First-principles data

crystal, symmetry, theory, result
LaNiAsH, P3m1, r2SCAN meta-GGA, E_form -1.01 eV atom⁻¹
ThMoB4, "Cmmm, no. 65", HSE06 hybrid DFT, theoretical energy gap 0.00 eV
LiTaO2, "R3m, no. 160", r2SCAN meta-GGA, energy above the lowest-energy combination of other phases 26 meV/atom
LiNbWO4, "Pmm2, no. 25", r²SCAN+U, mean atomic volume 11.1 Å3/atom